Computed values

compound; symmetry; case; functional; remark; valence band maximum below the vacuum level [eV]
Sr2HgGe; Fm-3m; (110) surface, 10.9 Å film; r2SCAN meta-GGA; -; 2.9
Zn2CdMg2Se5 (100); I-4m2; 8.2 Å film; GGA-PBEsol; -; 5.8
SnGe4Te5 (010); Cm; 6.3 Å film; HSE06@PBE; -; 4.8
HfIn2O5; -; (001) surface slab, about 11 Å thick (on the ordered crystal's own axes), with V for the outermost In; r2SCAN meta-GGA; -; 4.4
ZnHg3Te4 (100); I-42m; 12.8 Å film; HSE06 hybrid DFT; -; 5.6
SnSe5; C2/m; 2D sheet, 2 layers; DFT-LDA; -; 6.0
distorted perovskite HfSrS3 (100); -; 14.1 Å film; HSE06 hybrid DFT; -; 6.7
Sn2TeSe6; -; neutral Te-on-Sn antisite in a sheet, 27-atom cell; DFT-LDA; -; 5.8
SnGe2; Imma; (110) surface, 6.0 Å film, hydrogen-capped; r2SCAN meta-GGA; -; 5.2
WMoSSe3; Pm; sheet, 2 layers; rev-vdW-DF2; doubtful; 5.6
SrO; -; (10-11) surface slab, about 15 Å thick; DFT-LDA; -; 4.1
HfS2 (001); Fd-3m; 7.7 Å film; HSE06 hybrid DFT; -; 6.4
BeTl2GeTe4; I-42m; (001) surface, 6.5 Å film; HSEsol; -; 5.0
Pt2S3Se; -; substitutional Te impurity at the S site (Te_{S}) (site 1 of 3) in a sheet, 16.7% Te; r2SCAN meta-GGA; doubtful; 5.7
AlGa4P3As2 (11-20); R3m; 7.8 Å film; GGA-PBEsol; -; 5.3
Bi2MgTe4; -; 2D sheet; HISS; -; 5.7